Calculated properties

compound	symmetry	system	method	ZPL of the conduction-band-to-defect transition (initial charge state +1) [eV]	E_rel (e⁻ capture at q = +1) [eV]	mean energy of the phonons coupled to electron capture by a center of charge +1 [meV]	lower limit on the Huang–Rhys factor for electron capture by a center of charge +1	classical electron capture barrier for charge state +1 [eV]	free-to-bound emission peak (radiative electron capture, initial q = +1) [eV]
C12H6Li2O4 (dilithium naphthalenedicarboxylate)	P21/c, #14	missing oxygen atom, atomic position 4e: 0.1, 0.67, 0.57	r²SCAN+rVV10 with HSE06 band edges	1.77	1.05	74	14.1	0.12	0.72